{"formula": "NbMoCr2C2", "sg": "P4mm", "case": "(110) surface, 8.6 Å film", "xc": "GGA-PBEsol", "work function [eV]": 4.65}
{"formula": "Zr6VGa2", "sg": "P-62m", "case": "(10-10) surface plane, 19.6-Å-thick slab", "xc": "r²SCAN", "work function [eV]": 3.47}
{"formula": "Au2Cu", "sg": "I4/mmm", "case": "(001) surface, 5.7 Å film", "xc": "HSEsol+SOC", "remark": "doubtful: the k-mesh, or the interpolation on it, may be too coarse", "work function [eV]": 4.99}
{"formula": "Sc2RuSn", "sg": "P4/mmm", "case": "(1 1 0) surface plane, 6.8-Å-thick slab", "xc": "LDA", "work function [eV]": 4.23}
{"formula": "SrPd2Ga", "sg": "P63/mmc", "case": "(10-10) surface, 3.8 Å film", "xc": "HSEsol", "work function [eV]": 2.97}
{"formula": "Sc3Se2S2", "sg": "C2/m", "case": "(110) surface, 7.0 Å film", "xc": "WC", "work function [eV]": 4.00}
{"formula": "CaNiSi2", "sg": "Cmcm", "case": "(0 0 1) surface plane, 7.8-Å-thick slab", "xc": "GGA-PBEsol", "work function [eV]": 4.12}
{"formula": "NbWSi2C4", "sg": "P3m1", "case": "(11-20) surface plane, 7.8-Å-thick slab", "xc": "HSE", "work function [eV]": 4.13}
{"formula": "Zr2NiP2", "sg": "P6_3/mmc", "case": "(10-10) surface plane, 9.7-Å-thick slab", "xc": "r²SCAN", "work function [eV]": 3.72}
{"formula": "WAg", "sg": "Cmme", "case": "(1 0 0) surface plane, 6.3-Å-thick slab", "xc": "v2-sregTM", "work function [eV]": 4.20}
{"formula": "Pd5Au2Zn2", "sg": "C2/m", "case": "(0 0 1) surface plane, 11.3-Å-thick slab", "xc": "GGA-PBEsol", "work function [eV]": 5.15}
{"formula": "ScPd6Ga2", "sg": "C2/m", "case": "(010) surface, 4.5 Å film", "xc": "GGA-PBEsol", "work function [eV]": 4.54}
{"formula": "TiTa2", "sg": "I4/mmm", "case": "(1 1 0) surface plane, 13.9-Å-thick slab", "xc": "GGA-PBEsol", "work function [eV]": 4.75}
{"formula": "ZrAuGe2", "sg": "P4/nmm", "case": "(1 0 0) surface plane, 13.6-Å-thick slab", "xc": "HSE", "work function [eV]": 4.54}
{"formula": "NbP2 (niobium diphosphide)", "sg": "C2/m", "case": "(1 1 0) surface plane, 6.0-Å-thick slab", "xc": "HSE", "remark": "doubtful", "work function [eV]": 5.08}
{"formula": "SbSe2", "sg": "P-3m1", "case": "two-dimensional structure, N = 5 layers", "xc": "LDA", "work function [eV]": 5.46}
{"formula": "TaRu3", "sg": "P6_3/mmc", "case": "(0001) surface plane, 6.5-Å-thick slab", "xc": "HSE", "work function [eV]": 4.51}
{"formula": "TiRu2Ge", "case": "slab model of the (110) surface, thickness ~8 Å, Sn replacing the outermost Ge atoms", "xc": "WC", "work function [eV]": 4.19}
{"formula": "Y2Sb", "case": "slab model of the (001) surface, thickness ~8 Å, Sc replacing the outermost Y atoms", "xc": "LDA+U", "work function [eV]": 3.37}
{"formula": "In3Se2", "sg": "Fdd2", "case": "(100) surface, 12.1 Å film", "xc": "GGA-PBEsol", "remark": "doubtful", "work function [eV]": 4.61}
{"formula": "Ba2AuCu", "sg": "Fm-3m", "case": "(1 1 0) surface plane, 5.5-Å-thick slab", "xc": "v2-sregTM", "work function [eV]": 2.28}
{"formula": "MnCoPtGa", "case": "(110) film, about 8 Å thick, with Ni for the outermost Co", "xc": "HSE", "work function [eV]": 4.52}
{"formula": "CaRuCuSi2", "sg": "I-4m2", "case": "(100) surface, 11.9 Å film", "xc": "HSE", "work function [eV]": 3.95}
{"formula": "Cr8Rh", "sg": "I4/mmm", "case": "(101) surface, 10.8 Å film", "xc": "HISS", "work function [eV]": 3.83}